{"formula": "amorphous InGaZnO4 of low density (4.75 g/cm³)", "case": "O atom (bonded to 1 In and 2 Zn; 3.71 Å from the defect) at interstitial H (charge -1; as a hydroxyl; nearest metals Zn at 2.5 Å, Zn at 2.5 Å, Zn at 3.2 Å, Ga at 3.6 Å and In at 3.6 Å)", "xc": "LAK on r2SCAN geometries", "remark": "such values missed their lab check; a learned potential made the glass; metals trap two of the electrons, and in HSE06 such forms are almost never as stable as charge +1", "¹⁷O quadrupole coupling constant (C_Q) [MHz]": 4.27}
{"formula": "amorphous In-Ga oxide (In:Ga = 1:1)", "case": "O atom (bonded to 2 In and 2 Ga at 1.86 to 2.52 Å), defect-free, quenched sample 2", "xc": "HSE06 on r2SCAN geometries", "remark": "such values missed their lab check; a learned potential made the glass", "¹⁷O quadrupole coupling constant (C_Q) [MHz]": 4.54}
{"formula": "amorphous multicomponent oxide with In, Ga and Zn cations in a mole ratio of 2:2:1", "case": "O atom (bonded to 2 In and 1 Ga; 3.73 Å from the defect) at interstitial H (charge +1; as a hydroxyl; nearest metals Ga at 2.4 Å, In at 2.6 Å, In at 2.7 Å, In at 3.0 Å and Ga at 3.3 Å)", "xc": "r2SCAN", "remark": "such values missed their lab check; a learned potential made the glass; includes a lasting rearrangement of the glass", "¹⁷O quadrupole coupling constant (C_Q) [MHz]": 4.59, "asymmetry ηQ of the quadrupole coupling tensor": 0.37}
{"formula": "amorphous multicomponent oxide with In, Ga and Zn cations in a mole ratio of 1:3:2", "case": "O atom (bonded to 2 Ga and 1 Zn; 2.80 Å from the defect) at an O vacancy holding one H (charge -1; as H on metal; the missing O was bonded to 1 In and 2 Ga; nearest metals Ga at 1.8 Å, Ga at 2.0 Å, Ga at 2.8 Å, In at 3.0 Å and Zn at 3.3 Å)", "xc": "r2SCAN", "remark": "such values missed their lab check; a learned potential made the glass; metals trap two of the electrons, and in HSE06 such forms are almost never as stable as charge +1; includes a lasting rearrangement of the glass", "¹⁷O quadrupole coupling constant (C_Q) [MHz]": 3.93, "asymmetry ηQ of the quadrupole coupling tensor": 0.32}
{"formula": "amorphous In-Ga-Zn oxide (In:Ga:Zn = 3:1:2)", "case": "O atom (bonded to 3 In and 1 Zn at 1.92 to 2.23 Å), defect-free, quenched sample 1", "xc": "LAK on r2SCAN geometries", "remark": "such values missed their lab check; a learned potential made the glass; the sign means little, as η is near 1", "¹⁷O quadrupole coupling constant (C_Q) [MHz]": 1.42}
{"formula": "amorphous In-Zn oxide (In:Zn = 1:2)", "case": "O atom (bonded to 3 In and 1 Zn; 3.20 Å from the defect) at an O vacancy holding one H (charge +1; as H on metal; the missing O was bonded to 3 In and 1 Zn; nearest metals Zn at 2.1 Å, In at 2.1 Å, In at 2.6 Å, In at 3.1 Å and In at 3.2 Å)", "xc": "HSE06 on r2SCAN geometries", "remark": "such values missed their lab check; a learned potential made the glass", "¹⁷O quadrupole coupling constant (C_Q) [MHz]": -1.70}
{"formula": "amorphous multicomponent oxide with In, Ga and Zn cations in a mole ratio of 4:1:1", "case": "O atom (bonded to 2 Ga and 1 Zn; 2.54 Å from the defect) at an O vacancy holding one H (charge -1; as H on metal; the missing O was bonded to 2 In and 2 Ga; nearest metals Ga at 1.8 Å, Ga at 2.2 Å, In at 2.3 Å, In at 2.3 Å and Ga at 3.4 Å)", "xc": "HSE06 on r2SCAN geometries", "remark": "such values missed their lab check; a learned potential made the glass; the structure isn't a minimum in HSE06; it may ionize in a larger cell; metals trap two of the electrons, and in HSE06 such forms are almost never as stable as charge +1", "¹⁷O quadrupole coupling constant (C_Q) [MHz]": 3.70}
{"formula": "amorphous ternary oxide containing indium and gallium in a mole ratio of 3 to 1", "case": "O atom (neighbours Ga at 1.91 Å (which has 5 O), Ga at 1.93 Å (5 O), In at 2.13 Å (5 O); 3.03 Å from the defect) at an O vacancy (charge 0; the missing O was bonded to 1 In and 2 Ga; nearest metals Ga at 2.0 Å, In at 2.0 Å, Ga at 2.7 Å, Ga at 3.2 Å and In at 3.5 Å)", "xc": "HSE06 on r2SCAN geometries", "remark": "such values missed their lab check; a learned potential made the glass", "¹⁷O quadrupole coupling constant (C_Q) [MHz]": 3.70, "asymmetry ηQ of the quadrupole coupling tensor": 0.59}
{"formula": "amorphous multicomponent oxide with In, Ga and Zn cations in a mole ratio of 3:1:1", "case": "O atom (bonded to 1 In and 2 Ga; 2.42 Å from the defect) at an O vacancy holding one H (charge -1; as H on metal; the missing O was bonded to 3 In and 1 Ga; nearest metals Ga at 1.7 Å, In at 2.4 Å, In at 2.6 Å, In at 2.9 Å and In at 3.4 Å)", "xc": "r2SCAN", "remark": "such values missed their lab check; a learned potential made the glass; it may ionize in a larger cell; metals trap two of the electrons, and in HSE06 such forms are almost never as stable as charge +1; includes a lasting rearrangement of the glass", "¹⁷O quadrupole coupling constant (C_Q) [MHz]": 4.91, "asymmetry ηQ of the quadrupole coupling tensor": 0.22}
{"formula": "amorphous multicomponent oxide with In, Ga and Zn cations in a mole ratio of 2:3:1", "case": "O atom (bonded to 1 In and 3 Ga; 2.59 Å from the defect) at an O vacancy holding one H (charge +1; as H on metal; the missing O was bonded to 1 In and 2 Ga; nearest metals Ga at 1.8 Å, In at 2.2 Å, Ga at 2.9 Å, Ga at 3.4 Å and Ga at 3.6 Å)", "xc": "LAK on r2SCAN geometries", "remark": "such values missed their lab check; a learned potential made the glass; includes a lasting rearrangement of the glass", "¹⁷O quadrupole coupling constant (C_Q) [MHz]": 1.96}
{"formula": "amorphous ternary oxide containing indium and gallium in a mole ratio of 1 to 5", "case": "O atom (bonded to 3 Ga; 2.92 Å from the defect) at an O vacancy (charge +2; the missing O was bonded to 3 Ga; nearest metals Ga at 2.0 Å, Ga at 2.2 Å, Ga at 2.3 Å, Ga at 3.2 Å and Ga at 3.9 Å)", "xc": "HSE06 on r2SCAN geometries", "remark": "such values missed their lab check; a learned potential made the glass", "¹⁷O quadrupole coupling constant (C_Q) [MHz]": 5.68}
{"formula": "amorphous-phase In2O3", "case": "O atom (bonded to 3 In; 3.77 Å from the defect) at interstitial H (charge -1; as H on metal; nearest metals In at 1.8 Å, In at 2.3 Å, In at 2.5 Å, In at 2.5 Å and In at 3.2 Å)", "xc": "r2SCAN", "remark": "such values missed their lab check; a learned potential made the glass; usually not the lowest form at this charge", "¹⁷O quadrupole coupling constant (C_Q) [MHz]": 5.36, "asymmetry ηQ of the quadrupole coupling tensor": 0.21}
{"formula": "amorphous ternary oxide containing gallium and zinc in a mole ratio of 1 to 5", "case": "O atom (bonded to 1 Ga and 2 Zn; 3.39 Å from the defect) at an O vacancy holding one H (charge -1; as H on metal; the missing O was bonded to 4 Zn; nearest metals Zn at 1.4 Å, Zn at 1.6 Å, Zn at 1.8 Å, Zn at 2.2 Å and Zn at 3.6 Å)", "xc": "LAK on r2SCAN geometries", "remark": "such values missed their lab check; a learned potential made the glass; metals trap two of the electrons, and in HSE06 such forms are almost never as stable as charge +1", "¹⁷O quadrupole coupling constant (C_Q) [MHz]": 3.99}
{"formula": "amorphous In-Ga-Zn oxide (In:Ga:Zn = 10:1:1)", "case": "O atom (bonded to 4 In at 2.16 to 2.29 Å), defect-free, quenched sample 3", "xc": "r2SCAN with semicore states", "remark": "such values missed their lab check; a learned potential made the glass", "¹⁷O quadrupole coupling constant (C_Q) [MHz]": -2.39}
{"formula": "amorphous multicomponent oxide with In, Ga and Zn cations in a mole ratio of 2:1:1", "case": "O atom (bonded to 4 In at 2.15 to 2.45 Å), quenched, defect-free, sample ID 4", "xc": "r2SCAN with semicore states", "remark": "such values missed their lab check; a learned potential made the glass", "¹⁷O quadrupole coupling constant (C_Q) [MHz]": 2.73}